{"formula": "Ru4Cu3Ag", "sg": "R-3m", "xc": "PBE", "remark": "doubtful: it includes the strain energy of another functional's geometry", "ΔH_mix relative to RuCu (R-3m) and RuAg (R-3m) [meV atom⁻¹]": 25.98}